Calculated properties

Compound & Symmetry & System & Theory & Remark & Result \\
\hline
cubic zinc selenide & No. 216 & (111) CTB, rotation twin, in-plane biaxial strain of −2% & LDA on r2SCAN geometries & - & step in an electron's potential energy across the fault (going towards the cation face) -0.007 eV \\
an extra Cu atom in organosilicate glass (SiCOH) with two methyl groups to three Si & - & mean over cells' lowest sites & r2SCAN+rVV10 on r2SCAN geometries & not checked against measurements; the glass is a bond-switching model; inside a band & transition level above valence band (+2/+1) -0.06 eV \\
TiF adsorbed on Si-terminated C54-TiSi2(111) precovered with 8.8 Si per nm² & - & 1.36 nm² cell & r2SCAN+rVV10//rev-vdW-DF2 & the same calculation in rev-vdW-DF2 missed its lab check on clean surfaces & formation energy (against Ti(s), HF(g) and H2(g)) -2.75 eV; change in adsorption energy from the clean surface (positive if weaker) -0.24 eV \\
Ta-doped 2H-WSe$_2$ (P63/mmc) with 2% of W sites substituted (3.2×10²⁰ cm⁻³) & - & ordered uncharged dopants in a bulk layered crystal, r2SCAN+rVV10-optimized lattice of the undoped material, spin-orbit effects ignored & TASK on r2SCAN+rVV10 geometries & the same calculation in HSE06 missed its lab check & calculated change in the band gap on doping (between the host-like band edges) -0.031 eV \\